Formula  Method  Nearest-neighbor Re-Re distance (shortest) [Å]
symmetric tilt boundary on the (11-24) plane of hcp rhenium, rotation axis [1-100]  DFT (r2SCAN)  2.49